Computed values

* Sn at the (11-23)[1-100] symmetric tilt grain boundary in hcp Ru, substituting for Ru 1.2 Å from the boundary plane, one solute atom per 0.83 nm²: r²SCAN (remark: this method missed its lab check) dopant or impurity segregation energy, bulk Ru substitutional site as zero (negative if trapped) -0.79 eV